{"formula": "abstraction Al(CH3)2Cl(g) + OH(g) → Al(CH2)(CH3)Cl(g) + H2O(g)", "xc": "CCSD(T)//ωB97X-D3(BJ)", "ΔrH(298 K) [kJ mol⁻¹]": -83.7}